Within PET-OMat-S (machine-learned potential), Ca3 S2 Se1 (P-6m2, hexagonal) (remark: without LO-TO splitting) is found to have a highest zone-center phonon of 308 cm⁻¹.

Neutral Si on the N site (next to 4 Hf) in Hf5 N8 Si1 (F-43m, cubic) (periodic cell with 28 atoms) was studied in DFT (PBE), where its mean outward shift of the defect site's first shell of neighbours equals 0.400 Å and its largest shift of a host atom equals 1.195 Å.

Within DFT (PBEsol), a (100)-oriented Al2 As2 Ga3 P3 surface (Imm2, orthorhombic) (d_slab = 7.8 Å) is found to have an ionization energy of 5.3 eV.

Experimentally, bulk MgSe (zinc blende, F-43m) has a band gap of 4.05 eV (300 K). a (110)-oriented zincblende MgSe surface (F-43m, cubic) (d_slab = 12.6 Å) was studied in HSE06@PBE, where its theoretical smallest direct gap equals 3.675 eV.